First-principles data

We ran WC on a neutral H interstitial in Mg14ZnGa (P-6m2) (48-atom cell) and found that its density of states within about 0.4 eV of the Fermi energy is 0.362 states/eV per atom.
When Mn6SiGe3 (R3m) is calculated with SCAN+rVV10, the density of states within about 0.4 eV of the Fermi energy is 0.567 states/eV per atom, the spin polarisation near the Fermi level is -46.46 % and the maximum spin magnetic moment on a single atom is 2.772 Bohr magnetons.
When a neutral Ni vacancy in CrNi3 (P63/mmc) (24-atom cell) is calculated with r2SCAN, the density of states within about 0.4 eV of the Fermi energy is 1.328 states/eV per atom, the spin polarisation near the Fermi level is -1.20 %, the total spin moment per cell is 0.239 Bohr magnetons and the maximum spin magnetic moment on a single atom is 2.757 Bohr magnetons.
When a neutral Pd vacancy (next to 5 Pd, 8 Sc and 1 Zn) in Sc4Pd3Zn (P4/mmm) (32-atom supercell) is calculated with r2SCAN, the density of states within about 0.4 eV of the Fermi energy is 0.703 states/eV per atom.
We ran PBEsol on a Ni atom occupying a Co lattice site in Ta2CrCo3 (R-3m) (site fraction 1/12) and found that its density of states within about 0.4 eV of the Fermi energy is 1.272 states/eV per atom.
We ran PBEsol on a neutral V-on-Pt antisite (site 5 of 5) in TaVPt14 (P4/mmm) (32-atom cell) and found that its density of states within about 0.4 eV of the Fermi energy is 0.876 states/eV per atom, its spin polarisation near the Fermi level is 3.73 % and its maximum spin magnetic moment on a single atom is 0.278 Bohr magnetons.
When a Ni atom occupying a Zn lattice site in Mg5Ag2Zn (Pbam) (site fraction 1/4) is calculated with OFR2, the density of states within about 0.4 eV of the Fermi energy is 0.321 states/eV per atom.
We ran rev-vdW-DF2 on an Al atom occupying a Ga lattice site in Ta2MoGa (P4/mmm) (site fraction 1/8) and found that its density of states within about 0.4 eV of the Fermi energy is 0.593 states/eV per atom.
We ran r2SCAN on a Fe atom occupying a Cu lattice site (site 1 of 2) in enargite-type Cu3SbS4 (site fraction 1/12) and found that its density of states within about 0.4 eV of the Fermi energy is 0.378 states/eV per atom, its spin polarisation near the Fermi level is 2.75 %, its total spin moment per cell is 3.379 Bohr magnetons and its maximum spin magnetic moment on a single atom is 3.284 Bohr magnetons.
When In2PSb (P-1) is calculated with LDA, the density of states within about 0.4 eV of the Fermi energy is 0.331 states/eV per atom.
When Hf substituting for Ta in TaNb3W3Mo (R3m) (1 in 4) is calculated with PBEsol, the density of states within about 0.4 eV of the Fermi energy is 0.742 states/eV per atom.
We ran PBEsol on a neutral Ba vacancy in BaCu2Al3 (Cmcm) (24-atom supercell) and found that its density of states within about 0.4 eV of the Fermi energy is 0.333 states/eV per atom.